Simulation summary

* La2AgAl7 (P-4m2): PET-MAD-S 1.6 (machine-learned potential) elastic constant C44 47.54 GPa, Poisson's ratio (Hill average) 0.278, longitudinal speed of sound in a polycrystal 5.442 km/s, transverse speed of sound in a polycrystal 3.016 km/s, elastic Debye temperature 362.6 K
* intermetallic Mn₅Ni (P-62m, #189): MACE-MPA-0 (machine-learned potential) elastic constant C44 44.03 GPa, Poisson's ratio (Hill average) 0.278, longitudinal speed of sound in a polycrystal 5.095 km/s, transverse speed of sound in a polycrystal 2.825 km/s, elastic Debye temperature 419.8 K
* intermetallic MoZn₂Ga (P4/mmm, #123): PET-OMat-S (machine-learned potential) elastic constant C44 70.16 GPa, Poisson's ratio (Hill average) 0.367
* intermetallic HfRuGa₅ (P4/mmm, #123): DFT-HSE06 elastic constant C44 58.68 GPa, Poisson's ratio (Hill average) 0.310, longitudinal speed of sound in a polycrystal 4.645 km/s, transverse speed of sound in a polycrystal 2.436 km/s, elastic Debye temperature 316.7 K
* intermetallic Zr₃IrAu₂Zn₃ (P-62m, #189): MACE-MPA-0 (machine-learned potential) elastic constant C44 48.40 GPa, Poisson's ratio (Hill average) 0.350, longitudinal speed of sound in a polycrystal 3.938 km/s, transverse speed of sound in a polycrystal 1.893 km/s, elastic Debye temperature 242.4 K
* ordered Ga₀.₂Al₀.₈N (I4/m, #87): SevenNet-l3i5 (machine-learned potential) elastic constant C44 245.0 GPa, Poisson's ratio (Hill average) 0.247, longitudinal speed of sound in a polycrystal 9.878 km/s, transverse speed of sound in a polycrystal 5.728 km/s, elastic Debye temperature 921.9 K
* CaRh3SiGe (P-6m2): DFT-HSE06 elastic constant C44 92.39 GPa, Poisson's ratio (Hill average) 0.270, longitudinal speed of sound in a polycrystal 6.042 km/s, transverse speed of sound in a polycrystal 3.393 km/s, elastic Debye temperature 441.5 K
* barium strontium tin nitride (BaSr₂SnN) (P4/mmm, #123): MACE-MPA-0 (machine-learned potential) elastic constant C44 21.58 GPa, Poisson's ratio (Hill average) 0.210, longitudinal speed of sound in a polycrystal 3.661 km/s, transverse speed of sound in a polycrystal 2.219 km/s, elastic Debye temperature 230.2 K
* ordered HgSe₀.₇₅Te₀.₂₅ (P3m1, #156): Stillinger-Weber (force field) elastic constant C44 15.68 GPa, Poisson's ratio (Hill average) 0.343, longitudinal speed of sound in a polycrystal 2.929 km/s, transverse speed of sound in a polycrystal 1.431 km/s, elastic Debye temperature 154.9 K
* intermetallic Pb₅Sn₃ (R3m, #160): SevenNet-l3i5 (machine-learned potential) elastic constant C44 3.71 GPa, Poisson's ratio (Hill average) 0.457, longitudinal speed of sound in a polycrystal 2.189 km/s, transverse speed of sound in a polycrystal 0.614 km/s, elastic Debye temperature 59.85 K
* intermetallic SrHg₂Al₂ (I4/mmm, #139): MACE-MPA-0 (machine-learned potential) elastic constant C44 18.63 GPa, Poisson's ratio (Hill average) 0.349, longitudinal speed of sound in a polycrystal 3.193 km/s, transverse speed of sound in a polycrystal 1.536 km/s, elastic Debye temperature 177.9 K
* ordered GaAs₀.₅Sb₀.₅ (P4/nmm, #129): DFT-PBEsol elastic constant C44 24.57 GPa, Poisson's ratio (Hill average) 0.297, longitudinal speed of sound in a polycrystal 3.603 km/s, transverse speed of sound in a polycrystal 1.937 km/s, elastic Debye temperature 233.4 K